DFT-PBEsol run on LiGaMn2O6 in R3 finished: bulk modulus = 192 GPa
DFT-PBEsol run on NbPtCu in P-6m2 finished: elastic constant C13 = 107.9 GPa, elastic constant C33 = 453.1 GPa, elastic constant C44 = 56.55 GPa, Poisson's ratio (Hill average) = 0.336, longitudinal speed of sound in a polycrystal = 5.088 km/s, transverse speed of sound in a polycrystal = 2.531 km/s
revTPSS run on silver antimony ditelluride in C2/m, (010) face, 8.6 Å film (remark: doubtful: it includes the strain energy of another functional's geometry) finished: surface energy = 0.3 J/m2
TPSS run on Al3PAs2 in Cmc21 (remark: doubtful) finished: mean electron effective mass = 0.31 m_e
hybrid DFT (HSE06) run on V2MoB6 in P6/mmm, Mn_V center, 1 in 6 finished: density of states within about 0.4 eV of the Fermi level = 0.283 states/eV per atom, spin polarisation near the Fermi level = 0.61 %, net spin moment of the cell = 4.619 μB, largest spin moment on one atom = 3.626 μB
DFT (LDA) run on Sc2Ga5Al in Pbam, neutral Al interstitial, 32-atom cell finished: density of states within about 0.4 eV of the Fermi level = 0.408 states/eV per atom
PET-OMat-S (machine-learned potential) run on TiSiNbGe3 in C2 finished: formation energy = -0.4 eV/atom
DFT-PBEsol run on Li2BaCaP2 in P-3m1, (11-20) face, 6.6 Å film finished: surface energy = 0.8 J/m2
DFT-PBEsol run on Zr2VPt in P4/mmm, v_V^0 center, 32-atom cell, from the pure elements (remark: doubtful: the cells may be in different spin or electronic states, so their differences needn't come from the stated change) finished: formation energy = 1.1 eV
DFT (LDA) run on Ca2CdAsBi in Cmc21, (100) face, 6.7 Å film finished: electron affinity = 4.1 eV
DFT-PBEsol run on V2MoAl in P42/mmc, W_Mo center, 12.5% W finished: density of states within about 0.4 eV of the Fermi level = 1.172 states/eV per atom
DFT (r2SCAN) run on Rh2AgZn3 in P4/mmm finished: volume = 14 Å³/atom